DFT results

compound & space group & theory & single-crystal elastic constant C33 [GPa] & single-crystal elastic constant C44 [GPa] & Poisson's ratio (Voigt–Reuss–Hill average) & longitudinal acoustic velocity (polycrystalline average) [km/s] & isotropic aggregate VS [km/s] & Debye temperature from elastic constants [K] \\
\hline
Be5Ti & P6/mmm & DFT-LDA & 317.6 & 176.1 & 0.119 & 10.72 & 7.049 & 1105 \\